r2SCAN gives Ca$_{2}$MgPd$_{2}$ (P4/mbm) an average atomic basin volume of calcium from Bader analysis of 14.3 Å3, an average atomic basin volume of magnesium from Bader analysis of 14.3 Å3 and an average atomic basin volume of palladium from Bader analysis of 35.4 Å3.

r2SCAN+rVV10 predicts that La$_{4}$Bi$_{2}$N$_{2}$S (C2/m) has an average atomic basin volume of lanthanum from Bader analysis of 23.2 Å3, an average atomic basin volume of bismuth from Bader analysis of 47.7 Å3, an average atomic basin volume of nitrogen from Bader analysis of 17.1 Å3 and an average atomic basin volume of sulfur from Bader analysis of 26.6 Å3.

r2SCAN predicts that Cr$_{2}$MnAuN (Pmm2) has an average atomic basin volume of chromium from Bader analysis of 10.5 Å3, an average atomic basin volume of manganese from Bader analysis of 10.5 Å3, an average atomic basin volume of gold from Bader analysis of 23.6 Å3 and an average atomic basin volume of nitrogen from Bader analysis of 10.0 Å3.

r2SCAN predicts that ordered In$_{0.75}$Ga$_{0.25}$ (Cmcm) has an average atomic basin volume of indium from Bader analysis of 25.2 Å3 and an average atomic basin volume of gallium from Bader analysis of 21.6 Å3.